formula; case; method; remark; ¹⁷O quadrupolar coupling constant C_Q [MHz]; electric field gradient asymmetry parameter
amorphous InGaZnO4 of low density (4.75 g/cm³); "O atom (bonded to 1 In, 1 Ga and 1 Zn; 2.78 Å from the defect) at an O vacancy (charge +2; the missing O was bonded to 1 In, 1 Ga and 1 Zn; nearest metals Zn at 1.9 Å, In at 2.2 Å, Ga at 2.5 Å, Ga at 3.2 Å and Ga at 3.3 Å)"; r2SCAN; "such values missed their lab check; a learned potential made the glass"; 4.94; 0.79